crystal; symmetry; case; method; remark; formation energy [eV per atom]
Sr2CaPbSe4; #10; -; HSE06; -; -1.8
Zr4NiCu; #124; -; MS0; doubtful: it includes the strain energy of another functional's geometry; -0.2
ordered AgGaS0.5Te1.5; #5; -; PBEsol; -; -0.3
NbMo2S5Se; #8; sheet, 1L nanosheet; N12; doubtful: it includes the strain energy of another functional's geometry; -0.9
YPdAs; #62; -; PBEsol; -; -1.2
Pt5S4; #14; -; r²SCAN; -; -0.4
ZrHf2Se5S; #8; -; r²SCAN+D3(BJ); -; -1.6
Ag2Al; #11; -; PBEsol; -; -0.1
Ti5Mo2C7; #166; -; r²SCAN+SOC; doubtful: it includes the strain energy of another functional's geometry; -0.8
ordered In0.3Ga0.5Al0.2As0.2Sb0.8; #6; -; PET-OMat-S+D3(BJ) (machine-learned potential); -; -0.1
ordered Hf0.5Zr0.5STe; #8; -; r²SCAN-L; doubtful: it includes the strain energy of another functional's geometry; -1.4
Cd2HgS3; #36; -; rev-vdW-DF2; doubtful: it includes the strain energy of another functional's geometry; -0.5